Simulation summary

## Zn0.3125Mg0.6875Se0.3125Te0.6875/ZnMgTe (Zn fraction 0.3125) heterojunction, coherently strained to (001)-oriented MgS0.3125Te0.6875
HSE06 + spin-orbit coupling results
electron barrier from the first layer into the second: 0.236 eV
hole barrier from the first layer into the second: -0.141 eV
computed first layer's gap: 2.43 eV
computed second layer's gap: 2.53 eV

## NaCl-type PaN(100)/face-centered cubic Au(111) stack
r2SCAN+rVV10 results
work of separation: 2.72 J/m²
shortest distance across: 3.01 Å
contact potential: -2.54 eV

## amorphous GaTaO4 on GaN
r2SCAN with hybrid band edges results
remark: a learned potential made the glass
hole barrier: 1.23 eV

## bilayer with ZrSSe on top of PtSSe
r2SCAN+rVV10 results
binding energy: 14.5 meV/Å²
spacing: 3.43 Å
interface dipole: 0.0924 eV